{"formula": "Sc₂PCl₃", "sg": "P4/mmm", "case": "uniaxial [110] strain of +1.5%", "xc": "PBEsol", "mean density of states in a window of roughly ±0.2 eV centred on EF [states/eV per atom]": 0.318, "strain-induced change in total energy [meV atom⁻¹]": 1.458, "uniaxial stress (tension positive) [GPa]": 1.512}
{"formula": "SiPbN2F2", "sg": "Cmmm", "case": "at 7.5 GPa", "xc": "AM05", "remark": "doubtful", "mean density of states in a window of roughly ±0.2 eV centred on EF [states/eV per atom]": 0.181}
{"formula": "InBAsSb", "sg": "Pmm2", "xc": "PBE", "remark": "doubtful", "mean density of states in a window of roughly ±0.2 eV centred on EF [states/eV per atom]": 0.254}
{"formula": "Si₃Ge₂Sn", "sg": "P3m1", "case": "+2.4% biaxial strain parallel to (101̄0), zero out-of-plane strain", "xc": "PBE", "mean density of states in a window of roughly ±0.2 eV centred on EF [states/eV per atom]": 0.079, "strain-induced change in total energy [meV atom⁻¹]": 12.92, "average in-plane normal stress (+ tensile, − compressive) [GPa]": 3.348}
{"formula": "HfCoB₂", "sg": "I4̄m2", "xc": "LDA", "mean density of states in a window of roughly ±0.2 eV centred on EF [states/eV per atom]": 0.695}
{"formula": "Ag₂NiSn", "sg": "P4/nmm", "case": "+3% (110) biaxial strain", "xc": "r²SCAN", "mean density of states in a window of roughly ±0.2 eV centred on EF [states/eV per atom]": 0.465, "average in-plane normal stress (+ tensile, − compressive) [GPa]": 3.294}
{"formula": "HfZrN2", "sg": "P-6m2", "case": "+3.6% uniaxial strain along [0001]", "xc": "vdW-DF-C09", "mean density of states in a window of roughly ±0.2 eV centred on EF [states/eV per atom]": 0.328, "strain-induced change in total energy [meV atom⁻¹]": 23.69, "uniaxial stress (tension positive) [GPa]": 16.81}
{"formula": "Ti₂HfCN₂", "sg": "Imm2", "case": "uniaxial [100] strain of +1%", "xc": "PBEsol", "mean density of states in a window of roughly ±0.2 eV centred on EF [states/eV per atom]": 0.363, "strain-induced change in total energy [meV atom⁻¹]": 1.396, "uniaxial stress (tension positive) [GPa]": 4.483}
{"formula": "NiCu₃", "sg": "Pmmm", "xc": "LDA", "remark": "doubtful", "mean density of states in a window of roughly ±0.2 eV centred on EF [states/eV per atom]": 0.514}
{"formula": "RuRhAgAl", "sg": "F4̄3m", "xc": "PBEsol", "mean density of states in a window of roughly ±0.2 eV centred on EF [states/eV per atom]": 1.169, "Fermi velocity averaged over the Fermi surface [10⁵ m/s]": 2.883}
{"formula": "Ni₃Cu₃Sn₂", "sg": "R3m", "xc": "revTPSS", "mean density of states in a window of roughly ±0.2 eV centred on EF [states/eV per atom]": 0.474}
{"formula": "SnReS₂Se₂", "sg": "P3m1", "xc": "MS2", "mean density of states in a window of roughly ±0.2 eV centred on EF [states/eV per atom]": 0.384, "spin polarisation in the vicinity of the Fermi level [%]": 66.16, "maximum atom-resolved spin moment [Bohr magnetons]": 0.859}